Computed values

| Crystal | System | Method | Remark | Integrated s spin density within the atom's PAW sphere [electrons] | p-orbital spin population in the atom's PAW sphere [electrons] | Local d spin magnetization in the PAW sphere [electrons] |
|---|---|---|---|---|---|---|
| a-InGaZnO₄ | In atom (neighbours O at 2.03, 2.13, 2.15, 2.15 and 2.17 Å; nearest metal Ga at 2.93 Å; 2.33 Å from the defect) at an O vacancy (charge +1; the missing O was bonded to 3 In and 1 Ga; nearest metals In at 2.1 Å, In at 2.2 Å, In at 2.3 Å, Ga at 2.3 Å and Ga at 3.3 Å) | LAK on r²SCAN geometries | a learned potential made the glass; it may ionize in a larger cell; this form is never the stable one in HSE06 | 0.007 | 0.003 | 0.003 |